[r2SCAN meta-GGA] PtSnS (1 0 0) surface (Pca21), 9.2 Å thick film (remark: doubtful: this method may have relaxed the cell to another structure than the given one): E_vac − E_CBM = 4.6 eV
[DFT-LDA] CaMgP2Se6, sheet: E_vac − E_CBM = 4.4 eV
[r2SCAN+D4] Cu2SiSe3 (1 0 0) surface (Cmc21), 11.5 Å thick film: E_vac − E_CBM = 3.6 eV
[r2SCAN+rVV10] LaYO2Te (1 0 0) surface (I4mm), 4.0 Å thick film: E_vac − E_CBM = 1.7 eV
[GGA-PBEsol] CdHg2Zn2Te5 (1 0 0) surface (I-4m2), 8.9 Å thick film: E_vac − E_CBM = 4.0 eV
[GGA-PBEsol] SrH2PbO2Br2 (Cm), (010) surface, 4.0 Å film: E_vac − E_CBM = 2.6 eV
[r2SCAN meta-GGA] K2CdGeSe4 (1 0 0) surface (I-42m), 11.9 Å thick film: E_vac − E_CBM = 3.6 eV
[HSE06 hybrid DFT] AlGeO3 (P-31m), (10-10) surface, 16.8 Å film: E_vac − E_CBM = 2.8 eV
[GGA-PBEsol] K6O2Se (11-20) surface (P-31m), 6.9 Å thick film: E_vac − E_CBM = 1.2 eV
[rev-vdW-DF2] Cs2LiSb (0 1 0) surface (Cmcm), 8.7 Å thick film: E_vac − E_CBM = 1.6 eV
[TM] CoI3 (R-3), 2D slab, number of layers: 2: E_vac − E_CBM = 4.5 eV
[HSE06 hybrid DFT] BaCaPb (1 0 1) surface (P4/nmm), 17.8 Å thick film: E_vac − E_CBM = 3.7 eV
[HISS] Li2Cu2TiS4 (0 0 1) surface (I-42m), 11.2 Å thick film: E_vac − E_CBM = 1.7 eV
[HSE06 hybrid DFT] PbZrF6, (110) film, about 9 Å thick, with H for the outermost F: E_vac − E_CBM = 2.6 eV
[r2SCAN meta-GGA] Yb2OS2 (0 1 0) surface (P21/c), 10.0 Å thick film (remark: 4f levels left out): E_vac − E_CBM = 3.3 eV
[GGA-PBEsol] Rb2PdCl3I (1 1 0) surface (Amm2), 6.2 Å thick film: E_vac − E_CBM = 3.8 eV
[GGA-PBEsol] double perovskite Ca2ScOsO6 (0 1 0) surface, 5.6 Å thick film (remark: not the ground state): E_vac − E_CBM = 3.9 eV
[r2SCAN+D3(BJ)] CuBiSeTe (R-3m), 2D slab, 1-layer: E_vac − E_CBM = 4.5 eV
[GGA-PBEsol] InAl3As2Sb2 (11-20) surface (R3m), 10.6 Å thick film: E_vac − E_CBM = 4.4 eV
[GGA-PBEsol] CaGa2SiN4 (1 0 0) surface (I-42m), 4.9 Å thick film: E_vac − E_CBM = 4.6 eV
[r2SCAN+rVV10] Bi2SSe2 (R3m), 2D slab, number of layers: 3 (remark: doubtful): E_vac − E_CBM = 5.9 eV
[HSE06 hybrid DFT] β-B2O3 (0 1 0) surface (Cmc21), 9.2 Å thick film: E_vac − E_CBM = 0.7 eV
[HSE06 hybrid DFT] GdSI, P substituting for S in a sheet, 1 in 12 (remark: doubtful): E_vac − E_CBM = 6.1 eV
[HSE06 hybrid DFT] CaAg2S2 (11-20) surface (P-3m1), 10.3 Å thick film: E_vac − E_CBM = 3.4 eV